First-principles data

Q: What does rev-vdW-DF2 give for CH₃CHCH₂* dissociation to CH₃CHCH* + H* at the (110) surface of molybdenum (remark: this method missed its lab check)?
A: The activation energy from the adsorbed reactant is 0.40 eV and the Ea,app (from the gas-phase reactant) is -1.33 eV.

Q: What does optB88-vdW//rev-vdW-DF2 give for the reaction CH3CHCH* → CH3CCH* + H* on Ru(0001) (remark: the same calculation in rev-vdW-DF2 missed its lab check)?
A: The activation energy from the adsorbed reactant is 0.42 eV.